Task: estimate the r2SCAN+U result for AgMn3O8 (C2/m) (at 300 K).
Answer: frequency at which the normalised accumulated lattice thermal conductivity reaches 50% 60 cm-1 and frequency at which the normalised accumulated lattice thermal conductivity reaches 90% 204 cm-1

Task: estimate the r2SCAN result for La2Ti2O7 (lanthanum dititanate) (P2_1, No. 4) (at 300 K).
Answer: frequency at which the normalised accumulated lattice thermal conductivity reaches 50% 57 cm-1 and frequency at which the normalised accumulated lattice thermal conductivity reaches 90% 259 cm-1